Computed values

With PET-MAD-S 1.6 (machine-learned potential), we obtain for a (110)-oriented surface of vanadium nickel germanide (VNiGe) (Pnma) (9.3 Å thick) a specific surface energy of 2.2 J m-2.

With PET-OMat-S (machine-learned potential), we obtain for MgZn₂Hg₂S₃Se₂ (C2) a volume of 25 A^3/atom.

Calculations on Rh₂Co₃ intermetallic (R3̄m) with GGA-PBEsol yield an electronic density of states near the Fermi level (within about 0.2 eV) of 1.349 states/eV per atom, a spin polarisation of the electronic states near the Fermi level of -16.39 %, a Voigt–Reuss–Hill shear modulus of 126.1 GPa, an E_VRH of 321.9 GPa, a C11 of 456.9 GPa and a C12 of 157.6 GPa.

Calculations on Sc₈P₂TeSeS₄ (C2/m) with optB88-vdW yield an electronic density of states near the Fermi level (within about 0.4 eV) of 0.496 states/eV per atom.

With r2SCAN+rVV10, we obtain for a neutral vacant F site (VF) in ruthenium gallium fluoride (RuGaF₆) (R3̄) (32-site supercell, all Δμ = 0 relative to the elemental phases) a defect formation enthalpy ΔH_f of 4.8 eV.

With HSE06, we obtain for the (010) surface of Y3Sc2InN6 (Cmmm) (21.3 Å film) an E_vac − E_VBM of 3.9 eV.

With r2SCAN+rVV10, we obtain for neutral interstitial O (Oᵢ) in BaNiSe₂O₈ (R3̄) (36-site supercell, all Δμ = 0 relative to the elemental phases) a defect formation enthalpy ΔH_f of 2.4 eV.

Calculations on neutral antisite Cd on the Zn sublattice (CdZn) in cadmium zinc indium oxide (CdZnIn₄O₈) (R3m) (56 atoms per supercell) with r²SCAN yield an average outward breathing displacement of the defect's nearest neighbours of 0.143 angstrom and a largest atomic shift in the host crystal of 0.157 angstrom.